First-principles data

[r²SCANh] NiSiO3 (C2/c): r2SCANh band gap = 4.20 eV, r²SCANh direct–fundamental gap difference = 0.03 eV